Calculations on Ge₂Ga₂Te₅ (P3̄m1, trigonal) (-2.4% biaxial strain in the (0001) plane) with LDA yield an average in-plane stress (tensile positive) of -2.381 GPa.
Calculations on Mg₂AsBr (R3̄m, rhombohedral) (at 10 GPa) with PBEsol yield an average volume per atom of 18.0 A^3/atom.